When Mo(NMe2)4 adsorbed on dried amorphous SiO2, with strained, exposed Si and 1.4 free OH per nm² (coverage 0.69 per nm², intact) is calculated with r²SCAN+rVV10 (remark: the program warned about an electronic state; not fully relaxed; one small patch, and a learned potential made the glass; the surface is metastable, as it has a lower form; at best metastable, as a reacted form is lower in r2SCAN+rVV10), the shortest Mo-O bond length between adsorbate and surface is 2.07 Å, the shortest N-Si bond length between adsorbate and surface is 1.83 Å, the largest-magnitude change in Mo-N bond length on adsorption (signed) is 0.310 Å, the largest-magnitude change in C-N bond length on adsorption (signed) is 0.031 Å and the largest-magnitude change in C-H bond length on adsorption (signed) is -0.010 Å.

We ran rev-vdW-DF2 on MoCl5 on Ir(111) with one fcc-hollow O per four surface Ir atoms in a (2×2) arrangement (coverage 0.98 per nm², intact) (remark: at best metastable, as a reacted form is lower in r2SCAN+rVV10; a bond of the surface opens) and found that its shortest Mo-O bond length between adsorbate and surface is 1.77 Å.